First-principles data

| Formula | Space group | System | Method | Result |
|---|---|---|---|---|
| Nb₂₉CuN₅₀ | Amm2 | - | r²SCAN | theoretical E_gap 0.00 eV |
| SnCdAg₂Se₂S₂ | C2 | (100) slab | r²SCAN+rVV10 | E_vac − E_VBM 5.44 eV |
| La₈Ba | P3̄ | - | r²SCAN+rVV10 | average surface energy γ_avg of the Wulff particle 0.64 J m-2; largest {hkl} Wulff area fraction 43 %; flatness of the crystal's equilibrium form 1.92; elongation ratio of the Wulff shape 1; equilibrium morphology sphericity 0.86; formation energy of a 5 nm nanoparticle 0.224 eV per atom |
| CuScK₂P₂ | P4̄m2 | - | HSE06 | theoretical Eg (direct) 2.20 eV |
| tetragonal WBaO₄ | - | - | HSE06 | theoretical E_gap 6.32 eV |
| Ag3GeO4 | P-43n | - | r²SCAN | magnetic moment 0.12 μB/atom |
| Cd₆S₆HCl | Pmc2₁ | - | HSE06+D3 | heat of formation -0.72 eV per atom |
| WTi₃SiB₇ | Cmcm | - | PBEsol | shear modulus 242 GPa; Young's modulus 560 GPa |
| ordered Ba₀.₅Sr₀.₅Cu | Pmmn | - | r²SCAN | V/N 31.9 Å³/atom |
| LiBaSb | P63/mmc | - | the study of doping limits (r²SCAN+rVV10, against HSE06's band edges) | n-type Fermi-level limit below EC -0.49 eV |
| Rb₃As₂Cl₉ | P6₃/mmc | sulfur replacing chlorine (S_Cl) | the study of a defect (r²SCAN, against HSE06's band edges) | defect formation energy (DFE) with EF at the center of the band gap, under defect-favoring growth conditions 0.39 eV |
| KLa5Th2O2 | C2/m | - | r²SCAN+rVV10 | maximum on-site magnetic moment 0.19 μ_B; net magnetization 0.00 T; absolute spin polarisation at the Fermi level 0.00 %; E(lowest non-FM order) − E(FM) -38 meV per magnetic atom |
| OsTi₇Ga₈O₂₈ | P1 | - | r²SCAN | heat of formation -2.47 eV per atom |
| Ir₂YCs₃Te₆ | C2/m | - | r²SCAN | ρ_calc 6.69 g/cm^3; decomposition energy ΔEd (compound minus competing phases) 158 meV atom⁻¹; atomization energy per atom 3.69 eV per atom |
| LiNaSiB₃ | P6₃mc | - | r²SCAN | magnetic moment 0.00 μB/atom |
| Hf₅Y₂La₃N₁₀ | R3m | - | r²SCAN | heat of formation -1.85 eV per atom |